Computed values

AsGeRu2Sr (Fmm2, #42), ordered, space group Fmm2
functional: PET-OMAD-S (machine-learned potential)
energy of formation: -0.60 eV/atom

NaP2Pb2Rb (P3m1, #156)
functional: PBEsol
hole mass (harmonic mean over directions): 0.424 m_e
shear modulus (Hill average): 14.43 GPa
Young's modulus (Hill average): 36.29 GPa
elastic constant C11: 55.15 GPa
elastic constant C12: 15.83 GPa

C8H9N3O2S2 (P-1, #2)
functional: BEEF-vdW
energy of formation: -0.16 eV/atom

C4H3N3 (Pc, #7), uniaxial ε_[001] = +4.5%, ε⊥ = 0
functional: LDA
computed band gap: 4.29 eV

BrClI2N4Zr4 (Fmm2, #42)
functional: rev-vdW-DF2
volume: 22.6 Å³/atom

Pb4Zn2Se5Te (P-3m1)
functional: r2SCAN
volume: 26.5 Å³/atom

Al2CMo6 (I4/mmm, #139)
functional: SevenNet-0 (machine-learned potential)
lowest optical phonon at the zone centre (negative if imaginary): -62.80 cm⁻¹

Nb7Co6 (R-3m), +1.5% uniaxial strain along [11-20], other dimensions held
functional: r2SCAN
mean distance to the nearest neighbour: 2.535 Å
shortest distance from Nb to its first shell of neighbours: 2.504 Å
longest distance from Nb to its first shell of neighbours: 3.176 Å

Pt4Si4TiZr2 (Immm, #71), +1.2% [010] uniaxial strain
functional: r2SCAN
longest distance from Si to its first shell of neighbours: 2.982 Å
mean transverse strain: -0.333 %

BaO6RuTi (P-31m, #162), P = 4.5 GPa
functional: PBEsol+DMFT
computed band gap: 0.00 eV

Cu2Ge4VZr (P4mm, #99)
functional: PET-OMat-S (machine-learned potential)
elastic constant C44: 75.76 GPa
Poisson's ratio (Hill average): 0.282
longitudinal speed of sound in a polycrystal: 5.192 km/s
transverse speed of sound in a polycrystal: 2.860 km/s
elastic Debye temperature: 381.1 K

Al2MgS2Se2 (C2, #5)
functional: MS2
hole mass (harmonic mean over directions): 1.377 m_e

CrVO4-type PVO4 (Cmcm), spins up-down-up-down
functional: optPBE-vdW
net moment: 0.00 μB/atom

VSiC2 (P3m1)
functional: r2SCAN+D3(BJ)-ATM
density of states within about 0.4 eV of the Fermi level: 0.354 states/eV per atom

CoRu7 (Fm-3m, #225), (001) plane strained biaxially by -1.6%
functional: GFN1-xTB (tight binding)
energy relative to the unstrained cell: 8.418 meV/atom
mean in-plane stress, positive in tension: -6.873 GPa

Au3Cu2 (P-3m1, #164)
functional: MACE-MPA-0 (machine-learned potential)
remark: without LO-TO splitting
top optical phonon: 183 cm-1